{"formula": "C49 TiSi2", "sg": "Cmcm", "case": "neutral Ti vacancy, 30-atom cell", "xc": "LAK", "electronic DOS in a window of about ±0.4 eV centered on the Fermi energy [states/eV per atom]": 0.253}
{"formula": "zinc-blende GaN(1 1 0) surface", "case": "11.1 Å film", "xc": "PBE", "electron affinity (EA) [eV]": 3.98, "expt.": "GaN (P63mc): electron affinity = 4.1 eV (n-type)"}
{"formula": "OsCoSb4(1 1 0) surface", "sg": "P2/m, No. 10", "case": "11.3 Å film", "xc": "PET-OMat-S (machine-learned potential)", "surface formation energy [J m⁻²]": 0.82}
{"formula": "Ti9Se2", "sg": "Pbam", "case": "(010) surface, 23.0 Å film", "xc": "PBEsol", "electronic DOS in a window of about ±0.2 eV centered on the Fermi energy [states/eV per atom]": 1.229}
{"formula": "AgCuNiSn", "sg": "Pmm2, No. 25", "case": "indium-for-tin substitution (site 2 of 2), 12.5% In", "xc": "PBE", "lattice parameter a [Å]": 4.449, "cell length b [Å]": 5.470, "lattice constant c [Å]": 5.129, "average of the 12 shortest interatomic distances from the doping site [Å]": 2.826, "per-atom volume change ΔV/V_0 [%]": -0.067}
{"formula": "RbAuS", "case": "(100)-oriented film, about 10 Å thick, with Tl for the outermost Au", "xc": "HSE06", "calculated energy gap [eV]": 0.77}
{"formula": "BN", "sg": "P-6m2, No. 187", "case": "2D sheet, 1 layer", "xc": "r2SCAN+rVV10", "electron affinity (EA) [eV]": 0.86, "expt.": "BN (cubic, F-43m): electron affinity = -0.3 eV"}
{"formula": "parascandolaite (KMgF3)", "case": "neutral magnesium vacancy, 40-atom cell, from the pure elements", "xc": "PBE+D3(BJ)", "remark": "doubtful: it includes the strain energy of another functional's geometry", "E_form [eV]": 12.94}
{"formula": "Ag5CuSn2", "sg": "Pm, No. 6", "case": "lithium-for-silver substitution (site 1 of 5), 1 in 20", "xc": "r2SCAN", "electronic DOS in a window of about ±0.4 eV centered on the Fermi energy [states/eV per atom]": 0.254}
{"formula": "RuCuAl4", "sg": "P4/mmm, No. 123", "case": "neutral aluminum self-interstitial, 24-atom cell, from the pure elements", "xc": "MACE-MPA-0 (machine-learned potential)", "E_form [eV]": 0.57}
{"formula": "CaPd2As2", "case": "(100)-oriented film, about 9 Å thick (on the ordered crystal's own axes), with P for the outermost As", "xc": "r2SCAN", "remark": "doubtful", "electronic DOS in a window of about ±0.2 eV centered on the Fermi energy [states/eV per atom]": 0.449}
{"formula": "L12-ordered CoPd3(1 1 1) surface", "case": "4.5 Å film", "xc": "r2SCAN+rVV10", "electronic DOS in a window of about ±0.2 eV centered on the Fermi energy [states/eV per atom]": 1.142, "spin polarization around the Fermi energy [%]": -68.96, "highest spin moment of any atom [Bohr magnetons]": 2.312}
{"formula": "HfTiN(0 1 0) surface", "sg": "Cmmm, No. 65", "case": "3.7 Å film", "xc": "AM05", "electronic DOS in a window of about ±0.2 eV centered on the Fermi energy [states/eV per atom]": 0.972}
{"formula": "TiSn3S7Se", "sg": "Cm, No. 8", "case": "2D sheet, 1 layer", "xc": "HSE06", "electron affinity (EA) [eV]": 5.71}
{"formula": "ordered ZnSe0.5Te0.5(11-20) surface", "sg": "P3m1, No. 156", "case": "6.3 Å film", "xc": "PBE", "E_vac − E_VBM [eV]": 5.65}
{"formula": "BeZnGe2As2P2", "sg": "C2, No. 5", "xc": "PBE+D3", "harmonic average of the effective mass of holes over crystal directions [m0]": 0.176, "mixing enthalpy with respect to I212121 ZnGeAsP and I212121 BeGeAsP [meV/atom]": 12.41}
{"formula": "AuAl", "sg": "P21/m, No. 11", "xc": "PBE", "formation energy per atom [eV per atom]": -0.41, "expt.": "AuAl (phase not stated): formation enthalpy = -77.4 kJ/mol, or -0.401 eV/atom (assumed ordered)"}
{"formula": "Hf2Si(1 0 0) surface", "sg": "I4/mcm, No. 140", "case": "12.9 Å film", "xc": "WC", "E_vac − E_F [eV]": 2.57}
{"formula": "InAlNSb", "sg": "R3m", "case": "O substituting for N, 1 in 7", "xc": "LDA", "ΔE_sub [eV]": -2.51}
{"formula": "HfZrO4", "sg": "I41/a", "case": "(110) surface, 3.5 Å film", "xc": "LDA", "electron affinity (EA) [eV]": 2.74}
{"formula": "BaSi2(11-20) surface", "sg": "P6/mmm, No. 191", "case": "12.3 Å film", "xc": "PBEsol", "electronic DOS in a window of about ±0.2 eV centered on the Fermi energy [states/eV per atom]": 0.380}
{"formula": "InGaAlP3", "sg": "Imm2, No. 44", "xc": "HSE06@PBE", "calculated lowest direct bandgap [eV]": 2.150}
{"formula": "BiSbSe3", "sg": "R3m", "xc": "PET-OMat-S+D3(BJ) (machine-learned potential)", "formation energy per atom [eV per atom]": -0.34}
{"formula": "ScIn3O6", "sg": "R3", "xc": "MACE-MPA-0 (machine-learned potential)", "volume per atom [Å^3/atom]": 12.9}
{"formula": "ordered Sn0.2Si0.8C", "sg": "P3m1, No. 156", "xc": "PBEsol+D3(BJ)", "calculated max. energy gap near E_F [eV]": 0.845, "calculated gap between the highest occupied and lowest unoccupied levels [eV]": 0.845}
{"formula": "rock-salt CsF(1 1 0) surface", "case": "4.3 Å film", "xc": "HSE06", "E_vac − E_VBM [eV]": 6.65}
{"formula": "TaWCN", "sg": "Pmm2, No. 25", "xc": "LDA", "electronic DOS in a window of about ±0.4 eV centered on the Fermi energy [states/eV per atom]": 0.106}
{"formula": "MgP2TiS6", "sg": "C2, No. 5", "case": "2D sheet, 1 layer", "xc": "r2SCAN", "remark": "not the ground state", "highest spin moment of any atom [Bohr magnetons]": 1.291}
{"formula": "ordered Cd0.5Zn0.5Te", "sg": "P3m1, No. 156", "case": "phosphorus-for-tellurium substitution (next to 3 Cd and 1 Zn), 1 in 18", "xc": "PBEsol", "calculated max. energy gap near E_F [eV]": 0.757, "calculated gap between the highest occupied and lowest unoccupied levels [eV]": 0.000}
{"formula": "Pt2Ni", "case": "(0001)-oriented film, about 13 Å thick ({111} on the underlying cubic axes)", "xc": "PBEsol", "electronic DOS in a window of about ±0.2 eV centered on the Fermi energy [states/eV per atom]": 1.506, "spin polarization around the Fermi energy [%]": -57.21, "highest spin moment of any atom [Bohr magnetons]": 0.901}
{"formula": "Au3Bi(1 0 0) surface", "sg": "Pmmn, No. 59", "case": "7.0 Å film", "xc": "PBE+D4", "remark": "doubtful: it includes the strain energy of another functional's geometry", "surface formation energy [J m⁻²]": 1.11}
{"formula": "ScAl3C3", "sg": "P63/mmc", "case": "neutral C vacancy (5-fold site), 42-atom cell, from the pure elements", "xc": "r2SCAN", "remark": "doubtful", "E_form [eV]": 3.37}